At the r2SCAN meta-GGA level, TiSi (titanium monosilicide) (Cmmm) (under biaxial strain of +0.75% in the (001) plane) shows a density of states within about 0.2 eV of the Fermi level of 0.519 states/eV per atom, an energy relative to the unstrained cell of 1.139 meV/atom and a mean in-plane stress, positive in tension of 1.657 GPa.